Calculated properties

Compound; Case; Method; Remark; Result
Si(110), with one H on each top Si atom; "etch step (*Si)(*SiH)Si(OH)2 + H2O(g) → (*SiH)Si(OH)3 + *SiH (H2O breaking the Si-Si back bond; once the site has reacted with 1 H2O), 1.25 nm² cell"; transition-state theory on r2SCAN+rVV10; this method missed its lab check on barriers; "log10 of the rate of passage through the TS in s⁻¹ per free site from the gas-phase reactant at 1 Torr and 25 °C -8.1; log10 of the rate of passage through the TS in s⁻¹ per free site from the gas-phase reactant at 1 Torr and 250 °C -3.4; log10 of the rate of passage through the TS in s⁻¹ per free site from the gas-phase reactant at 1 Torr and 600 °C -0.8; log10 of the rate constant in s⁻¹ for reaction from the adsorbed state at 25 °C -5.5; log10 of the rate constant in s⁻¹ for reaction from the adsorbed state at 250 °C 2.4; log10 of the rate constant in s⁻¹ for reaction from the adsorbed state at 600 °C 6.6"
H-terminated 4H-SiC(0001) (one H per surface Si atom); etch step (*C)3Si• + SF6(g) → (*C)3SiF + SF5(g) (the dangling bond taking F from SF6), 0.98 nm² cell; transition-state theory on RPBE//r2SCAN+rVV10; "r2SCAN+rVV10 missed its lab check on barriers; on the hexagonally stacked one of this polytype's two terraces; semilocal DFT tends to lower or remove radicals' barriers"; "log10 of the rate of passage through the TS in s⁻¹ per free site from the gas-phase reactant at 1 Torr and 25 °C 0.8; log10 of the rate of passage through the TS in s⁻¹ per free site from the gas-phase reactant at 1 Torr and 250 °C 2.0; log10 of the rate of passage through the TS in s⁻¹ per free site from the gas-phase reactant at 1 Torr and 600 °C 2.9"
InP(001)-2×2:H; "reaction Zn(CH3)2(g) + H* → ZnCH3* + CH4(g) (exchange with a surface group; the molecule's C atom bonds to the surface group's H atom, and the rest of the molecule stays on the surface) at a surface P atom, one H on each dimer, 1.39 nm² cell"; transition-state theory on ωB97M-V//r2SCAN+rVV10; not checked against measurements; "log rate (base 10, s⁻¹ per free site) with the gas at 1 Torr as the initial state, at 400 °C -3.4; log rate (base 10, s⁻¹ per free site) with the gas at 1 Torr as the initial state, at 550 °C -2.4; log rate (base 10, s⁻¹ per free site) with the gas at 1 Torr as the initial state, at 700 °C -1.7; log10 of the rate constant in s⁻¹ from the adsorbed state at 400 °C 3.2; log10 of the rate constant in s⁻¹ from the adsorbed state at 550 °C 4.9; log10 of the rate constant in s⁻¹ from the adsorbed state at 700 °C 6.0"
clean (110) face of AlSb; "reaction SiH4(g) → SiH3* + H* (dissociative adsorption; SiH3 goes to the Sb atom and H to the Al atom) at two bonded surface atoms (bare Al and bare Sb), 1.61 nm² cell"; transition-state theory on rev-vdW-DF2//r2SCAN+rVV10; r2SCAN+rVV10 missed its lab check on barriers; "log rate (base 10, s⁻¹ per free site) with the gas at 1 Torr as the initial state, at 400 °C -2.7; log rate (base 10, s⁻¹ per free site) with the gas at 1 Torr as the initial state, at 550 °C -1.6; log rate (base 10, s⁻¹ per free site) with the gas at 1 Torr as the initial state, at 700 °C -0.9; log10 of the rate constant in s⁻¹ from the adsorbed state at 400 °C 4.3; log10 of the rate constant in s⁻¹ from the adsorbed state at 550 °C 5.7; log10 of the rate constant in s⁻¹ from the adsorbed state at 700 °C 6.7"
clean (001) facet of monoclinic WO3; reaction WF6 → WF5* + F* (dissociative adsorption), 1.08 nm² cell; transition-state theory on rev-vdW-DF2//r2SCAN+rVV10; r2SCAN+rVV10 missed its lab check on barriers; "log rate (base 10, s⁻¹ per free site) with the gas at 1 Torr as the initial state, at 100 °C -2.4; log rate (base 10, s⁻¹ per free site) with the gas at 1 Torr as the initial state, at 200 °C -1.9; log rate (base 10, s⁻¹ per free site) with the gas at 1 Torr as the initial state, at 300 °C -1.5; log rate (base 10, s⁻¹ per free site) with the gas at 1 Torr as the initial state, at 400 °C -1.3; log10 of the rate constant in s⁻¹ from the adsorbed state at 100 °C 3.5; log10 of the rate constant in s⁻¹ from the adsorbed state at 200 °C 5.1"
Ge(110) with a monolayer of H (one on each outermost Ge atom); etch step (*Ge)(*GeH)2Ge(OCH3) + H2O(g) → (*Ge)(*GeH)Ge(OCH3)(OH) + *GeH2 (H2O breaking the Ge-Ge chain bond), 1.36 nm² cell; transition-state theory on HSE06-D3(BJ)//r2SCAN+rVV10 with a ωB97M-V cluster correction; r2SCAN+rVV10 missed its lab check on barriers; "log10 of the rate of passage through the TS in s⁻¹ per free site from the gas-phase reactant at 1 Torr and 25 °C -29.4; log10 of the rate of passage through the TS in s⁻¹ per free site from the gas-phase reactant at 1 Torr and 250 °C -15.7; log10 of the rate of passage through the TS in s⁻¹ per free site from the gas-phase reactant at 1 Torr and 600 °C -8.3; log10 of the rate constant in s⁻¹ for reaction from the adsorbed state at 25 °C -23.5; log10 of the rate constant in s⁻¹ for reaction from the adsorbed state at 250 °C -8.5"
low quartz SiO2(10-10) with 7.6 vicinal silanols per square nanometre; etch step (*O)3Si(OH) + HF(g) → (*O)2SiF(OH) + *OH (HF breaking the Si-O back bond), 1.31 nm² cell; transition-state theory on HSE06-D3(BJ)//r2SCAN+rVV10 with a CCSD(T) cluster correction; r2SCAN+rVV10 missed its lab check on barriers; "log10 of the rate of passage through the TS in s⁻¹ per free site from the gas-phase reactant at 1 Torr and 25 °C -24.5; log10 of the rate of passage through the TS in s⁻¹ per free site from the gas-phase reactant at 1 Torr and 250 °C -13.1; log10 of the rate of passage through the TS in s⁻¹ per free site from the gas-phase reactant at 1 Torr and 600 °C -6.9; log10 of the rate constant in s⁻¹ for reaction from the adsorbed state at 25 °C -24.2; log10 of the rate constant in s⁻¹ for reaction from the adsorbed state at 250 °C -8.5; log10 of the rate constant in s⁻¹ for reaction from the adsorbed state at 600 °C -0.2"
GaN(10-10), with one NH2 on each top Ga and one H on each top N; "reaction N-GaMe2* + N → N-GaMe(CH2)* + NH (hydrogen abstraction by a radical; following N-H* + GaMe3 → N-GaMe2* + CH4; the grafted Ga is bonded to one N and one NH2 of the surface), 0.99 nm² cell"; transition-state theory on HSE06-D3(BJ)//r2SCAN+rVV10; "not checked against measurements; the products lie above the transition state"; "lg(r/s⁻¹) per vacant site for reaction from the gas phase at 100 °C and 1 Torr -2.7; lg(r/s⁻¹) per vacant site for reaction from the gas phase at 200 °C and 1 Torr -1.1; lg(r/s⁻¹) per vacant site for reaction from the gas phase at 300 °C and 1 Torr 0.0; lg(r/s⁻¹) per vacant site for reaction from the gas phase at 400 °C and 1 Torr 0.8"
uncovered Rh(111) surface; etch step CF4(g) → CF3 (on 1 Rh) + F (on 3 Rh) (CF4 breaking its C-F bond), 0.99 nm² cell; transition-state theory on r2SCAN+rVV10; "not checked against measurements; r2SCAN+rVV10's magnetism here may be an artefact"; "lg(r/s⁻¹) per free surface site at 25 °C, starting from the gas at a pressure of 1 Torr -25.5; lg(r/s⁻¹) per free surface site at 250 °C, starting from the gas at a pressure of 1 Torr -12.6; lg(r/s⁻¹) per free surface site at 600 °C, starting from the gas at a pressure of 1 Torr -5.5; log10 of the rate constant (s⁻¹) from the adsorbed state at 25 °C -19.7; log10 of the rate constant (s⁻¹) from the adsorbed state at 250 °C -5.3; log10 of the rate constant (s⁻¹) from the adsorbed state at 600 °C 2.4"
bare A face of GaAs(111) reconstructed with 2×2 periodicity; "reaction H2S(g) → SH* + H* (dissociative adsorption; SH goes to the Ga atom and H to the As atom) at two bonded surface atoms (bare Ga and bare As), 1.66 nm² cell"; transition-state theory on RPBE//r2SCAN+rVV10; r2SCAN+rVV10 missed its lab check on barriers; "log rate (base 10, s⁻¹ per free site) with the gas at 1 Torr as the initial state, at 400 °C -2.9; log rate (base 10, s⁻¹ per free site) with the gas at 1 Torr as the initial state, at 550 °C -1.9; log rate (base 10, s⁻¹ per free site) with the gas at 1 Torr as the initial state, at 700 °C -1.2"
OH-terminated amorphous InGaZnO4 (6.9 OH nm⁻²); reaction O-H* + SiCl4 → O-SiCl3* + HCl (first ligand exchange), 1.16 nm² cell; transition-state theory on HSE06-D3(BJ)//r2SCAN+rVV10; "r2SCAN+rVV10 missed its lab check on barriers; a higher saddle may lie on the way; one patch of a glass that a learned potential made"; "lg(r/s⁻¹) per vacant site for reaction from the gas phase at 300 °C and 1 Torr 4.1; lg(r/s⁻¹) per vacant site for reaction from the gas phase at 400 °C and 1 Torr 3.6; log10 of the rate constant (s⁻¹) for reaction from the adsorbed state at 100 °C 3.4; log10 of the rate constant (s⁻¹) for reaction from the adsorbed state at 200 °C 5.7; log10 of the rate constant (s⁻¹) for reaction from the adsorbed state at 300 °C 7.2; log10 of the rate constant (s⁻¹) for reaction from the adsorbed state at 400 °C 8.2"
a-Si3N4 with 4.3 NH2/nm² and 4.3 NH/nm²; "etch step (*N)SiF3 + HCl(g) → *NH + SiClF3(g) (HCl breaking the last Si-N back bond; once the site has reacted with 2 HF), at the Si that starts bonded to F at 1.57, F at 1.58, F at 1.59 and N at 1.68 Å, whose 1.68 Å bond breaks, 1.16 nm² cell"; transition-state theory on RPBE//r2SCAN+rVV10; "r2SCAN+rVV10 missed its lab check on barriers; a higher saddle may lie on the way; its edge-sharing tetrahedra may be unusually reactive; one patch of a glass that a learned potential made; one site of one small amorphous model; the reference surface relaxed to a lower form; the surface is metastable, as it has a lower form"; "log10 of the rate of passage through the TS in s⁻¹ per free site from the gas-phase reactant at 1 Torr and 250 °C -24.0; log10 of the rate of passage through the TS in s⁻¹ per free site from the gas-phase reactant at 1 Torr and 600 °C -13.4"
clean InAs(111)B-(2×2) surface; reaction In(CH3)3(g) → In(CH3)2* + CH3* (dissociative adsorption) at two atoms of one trimer (bare As and bare As), 1.92 nm² cell; transition-state theory on HSE06-D3(BJ)//r2SCAN+rVV10; r2SCAN+rVV10 missed its lab check on barriers; "log rate (base 10, s⁻¹ per free site) with the gas at 1 Torr as the initial state, at 400 °C -3.7; log rate (base 10, s⁻¹ per free site) with the gas at 1 Torr as the initial state, at 550 °C -3.0; log rate (base 10, s⁻¹ per free site) with the gas at 1 Torr as the initial state, at 700 °C -2.4; log10 of the rate constant in s⁻¹ from the adsorbed state at 400 °C 2.7; log10 of the rate constant in s⁻¹ from the adsorbed state at 550 °C 4.5; log10 of the rate constant in s⁻¹ from the adsorbed state at 700 °C 5.7"
clean (110) face of GaAs; "reaction AsH3(g) → AsH2* + H* (dissociative adsorption; AsH2 goes to the Ga atom and H to the Bi atom) at two bonded surface atoms (bare Ga and bare Bi), 1.35 nm² cell"; transition-state theory on r2SCAN+rVV10; this method missed its lab check on barriers; "log rate (base 10, s⁻¹ per free site) with the gas at 1 Torr as the initial state, at 400 °C -0.5; log rate (base 10, s⁻¹ per free site) with the gas at 1 Torr as the initial state, at 550 °C 0.1; log rate (base 10, s⁻¹ per free site) with the gas at 1 Torr as the initial state, at 700 °C 0.6; log10 of the rate constant in s⁻¹ from the adsorbed state at 400 °C 5.5; log10 of the rate constant in s⁻¹ from the adsorbed state at 550 °C 6.8; log10 of the rate constant in s⁻¹ from the adsorbed state at 700 °C 7.8"
hydroxylated β-Ga2O3(010) surface (5.8 terminal OH nm⁻², 5.8 bridging OH nm⁻²); reaction OH* + MeOH → OMe* + H2O (surface group's replacement), 1.37 nm² cell; transition-state theory on ωB97M-V//r2SCAN+rVV10; "not checked against measurements; the barrier may be largely the molecule's release from another site; the products lie above the transition state"; "log rate (base 10, s⁻¹ per free site) with the gas at 1 Torr as the initial state, at 200 °C 3.4; log rate (base 10, s⁻¹ per free site) with the gas at 1 Torr as the initial state, at 300 °C 3.0; log rate (base 10, s⁻¹ per free site) with the gas at 1 Torr as the initial state, at 400 °C 2.7; log10 of the rate constant in s⁻¹ from the adsorbed state at 100 °C 3.1; log10 of the rate constant in s⁻¹ from the adsorbed state at 200 °C 5.1; log10 of the rate constant in s⁻¹ from the adsorbed state at 300 °C 6.4"
clean AlN(0001)-2×2 with Al adatoms; "reaction Si2H6(g) → SiH3* + SiH3* (dissociative adsorption; SiH3 goes to the Al adatom and SiH3 to the Al rest atom) at an adatom and the nearest rest atom (bare Al and bare Al), 1.00 nm² cell"; transition-state theory on r2SCAN+rVV10; "this method missed its lab check on barriers; one fragment hasn't reached its own site; the saddle may be that of another motion"; "lg(r/s⁻¹) per vacant site for reaction from the gas phase at 1100 °C and 1 Torr 4.1; lg(r/s⁻¹) per vacant site for reaction from the gas phase at 1350 °C and 1 Torr 3.8; lg(r/s⁻¹) per vacant site for reaction from the gas phase at 1600 °C and 1 Torr 3.6; log10 of the rate constant (s⁻¹) for reaction from the adsorbed state at 1100 °C 11.9; log10 of the rate constant (s⁻¹) for reaction from the adsorbed state at 1350 °C 12.0; log10 of the rate constant (s⁻¹) for reaction from the adsorbed state at 1600 °C 12.0"
amorphous HfO2 with an unpassivated surface; etch step SOCl2(g) → Cl (on 1 Hf) + SOCl (on 1 Hf and 1 O), with the surface's O-Hf formed, and Hf-O parted (SOCl2 breaking its S-Cl bond), 1.19 nm² cell; transition-state theory on rev-vdW-DF2//r2SCAN+rVV10; "not checked against measurements; one patch of a glass that a learned potential made"; "lg(r/s⁻¹) per free surface site at 600 °C, starting from the gas at a pressure of 1 Torr 4.4; log10 of the rate constant (s⁻¹) from the adsorbed state at 25 °C 5.8; log10 of the rate constant (s⁻¹) from the adsorbed state at 250 °C 8.4; log10 of the rate constant (s⁻¹) from the adsorbed state at 600 °C 9.9"
(100) surface of Si0.5Ge0.5 in the 2×1 reconstruction with one H at each end of every dimer; etch step (*Ge)(*Si)(*SiH)Ge(OH) + H2O(g) → (*Si)(*SiH)Ge(OH)2 + *GeH (H2O breaking the Ge-Ge back bond), at the Ge that starts bonded to O at 1.81, Si at 2.40, Si at 2.47 and Ge at 2.45 Å, whose 2.45 Å bond breaks, 1.22 nm² cell; transition-state theory on HSE06-D3(BJ)//r2SCAN+rVV10 with a ωB97M-V cluster correction; "r2SCAN+rVV10 missed its lab check on barriers; one random arrangement of the alloy"; "log10 of the rate of passage through the TS in s⁻¹ per free site from the gas-phase reactant at 1 Torr and 25 °C -22.0; log10 of the rate of passage through the TS in s⁻¹ per free site from the gas-phase reactant at 1 Torr and 250 °C -11.9; log10 of the rate of passage through the TS in s⁻¹ per free site from the gas-phase reactant at 1 Torr and 600 °C -6.4; log10 of the rate constant in s⁻¹ for reaction from the adsorbed state at 25 °C -19.5; log10 of the rate constant in s⁻¹ for reaction from the adsorbed state at 250 °C -6.5; log10 of the rate constant in s⁻¹ for reaction from the adsorbed state at 600 °C 0.5"
InN(000-1):H; reaction CH3(g) + H* → CH4(g) (abstraction by a radical) at a surface N atom, H on three top atoms in four, 1.30 nm² cell; transition-state theory on r2SCAN+rVV10; this method missed its lab check on barriers; "log rate (base 10, s⁻¹ per free site) with the gas at 1 Torr as the initial state, at 400 °C 2.2; log rate (base 10, s⁻¹ per free site) with the gas at 1 Torr as the initial state, at 550 °C 2.5; log rate (base 10, s⁻¹ per free site) with the gas at 1 Torr as the initial state, at 700 °C 2.8"
otherwise clean GaSb(110) surface; "reaction H2(g) + CH3* → H* + CH4(g) (exchange with a surface group; the molecule's H atom bonds to the surface group's C atom, and the rest of the molecule stays on the surface) at a surface Ga atom, a neighbouring Sb bears H, 1.58 nm² cell"; transition-state theory on HSE06-D3(BJ)//r2SCAN+rVV10; not checked against measurements; "log rate (base 10, s⁻¹ per free site) with the gas at 1 Torr as the initial state, at 400 °C -7.3; log rate (base 10, s⁻¹ per free site) with the gas at 1 Torr as the initial state, at 550 °C -5.3; log rate (base 10, s⁻¹ per free site) with the gas at 1 Torr as the initial state, at 700 °C -4.0"
F-terminated bixbyite In2O3(111) (3.4 F nm⁻²); ligand transfer F* + SiBr4 → Br* + SiFBr3, which hands Br to a top In atom (originally bonded to 3 O and 3 F), 1.78 nm² cell; transition-state theory on rev-vdW-DF2//r2SCAN+rVV10; "r2SCAN+rVV10 missed its lab check on barriers; a higher saddle may lie on the way; a lower path may exist; the barrier may be largely the molecule's release from another site"; "lg(r/s⁻¹) per free surface site at 150 °C, starting from the gas at a pressure of 1 Torr -4.5; lg(r/s⁻¹) per free surface site at 250 °C, starting from the gas at a pressure of 1 Torr -3.6; lg(r/s⁻¹) per free surface site at 350 °C, starting from the gas at a pressure of 1 Torr -2.9"
defective α-AlF3(01-12) surface with one AlF3 added as an ad-unit; ligand transfer F* + SnCl4 → Cl* + SnFCl3, which hands Cl to the added Al atom (originally bonded to 5 F), 1.92 nm² cell; transition-state theory on ωB97M-V//r2SCAN+rVV10; "r2SCAN+rVV10 missed its lab check on barriers; a lower path may exist; the products lie above the transition state"; "lg(r/s⁻¹) per free surface site at 350 °C, starting from the gas at a pressure of 1 Torr -3.3; log10 of the rate constant (s⁻¹) from the adsorbed state at 150 °C -8.7; log10 of the rate constant (s⁻¹) from the adsorbed state at 250 °C -4.4; log10 of the rate constant (s⁻¹) from the adsorbed state at 350 °C -1.6"
diamond(100)-(2×1), with one H on each dimer atom; etch step (*C)2(*CH)CH + HF(g) → (*C)2CHF + *CH2 (HF breaking the C-C dimer bond), 1.01 nm² cell; transition-state theory on rev-vdW-DF2//r2SCAN+rVV10; r2SCAN+rVV10 missed its lab check on barriers; "log10 of the rate of passage through the TS in s⁻¹ per free site from the gas-phase reactant at 1 Torr and 25 °C -37.3; log10 of the rate of passage through the TS in s⁻¹ per free site from the gas-phase reactant at 1 Torr and 250 °C -19.7; log10 of the rate of passage through the TS in s⁻¹ per free site from the gas-phase reactant at 1 Torr and 600 °C -10.3; log10 of the rate constant in s⁻¹ for reaction from the adsorbed state at 25 °C -30.6"
hydroxylated α-Al2O3(0001), with 15.3 bridging OH per nm²; "reaction O-BCl2* + H2O → O-BCl(OH)* + HCl (co-reactant's ligand exchange; following O-H* + BCl3 → O-BCl2* + HCl; the grafted B is bonded to one O of the surface), 1.37 nm² cell"; transition-state theory on rev-vdW-DF2//r2SCAN+rVV10; "r2SCAN+rVV10 missed its lab check on barriers; a lower path may exist"; "lg(r/s⁻¹) per vacant site for reaction from the gas phase at 100 °C and 1 Torr 3.8; lg(r/s⁻¹) per vacant site for reaction from the gas phase at 200 °C and 1 Torr 3.2; lg(r/s⁻¹) per vacant site for reaction from the gas phase at 300 °C and 1 Torr 2.8; lg(r/s⁻¹) per vacant site for reaction from the gas phase at 400 °C and 1 Torr 2.5; log10 of the rate constant (s⁻¹) for reaction from the adsorbed state at 100 °C 6.1; log10 of the rate constant (s⁻¹) for reaction from the adsorbed state at 200 °C 7.1"